{"formula": "In2O3(111) (bixbyite, hydroxylated, bridging OH: 3.4 nm⁻²)", "case": "surface In atom (bonded to 5 O, and to S of the adsorbate; 1.4 Å below the adsorbate-free surface's top heavy atom; one of 2 alike) beside the adsorbed product of the step OH* + H2S → SH* + H2O, at a coverage of 0.56/nm²", "xc": "r2SCAN on r2SCAN+rVV10 geometries", "remark": "the product may have lower forms", "Bader charge of In (ground state) [e]": 1.87, "Bader charge of In (with the core hole, counting its charge) [e]": 2.25, "range of the initial-state In 3d5/2 shifts over the like atoms (highest less lowest) [eV]": 0.14}
{"formula": "substitutional In on the Ru site in amorphous Ru46W28N26", "case": "sample mean, one value per site", "xc": "r2SCAN", "remark": "a learned potential made the glass", "Bader charge of In [e]": 0.59, "Bader volume of In [Å³]": 14.9, "magnetic moment of In [μB]": 0, "distance from In to its nearest atom [Å]": 2.37}